DFT results

With HSE06, we obtain for Zn2Ge3O8 (space group C2/m) (temperature: 300) a lattice thermal conductivity (LTC) along the highest-LTC direction, HSE06-BTE, 300 K of 16.92 W/(m K), an orientation-averaged phonon thermal conductivity at room temperature excluding phonon-isotope scattering (BTE with the HSE06 hybrid functional) of 14.03 W/(m K), a 4ph share of the total scattering rate of heat-carrying phonons at room temperature (HSE06 phonon BTE) of 4.3 %, a phonon mean free path at 50% cumulative lattice thermal conductivity at room temperature (BTE, HSE06) of 94.4 nm, a κ_L along a at room temperature (HSE06, BTE) of 11.84 W/(m K) and a κ_L along b at room temperature (BTE, HSE06) of 13.73 W/(m K).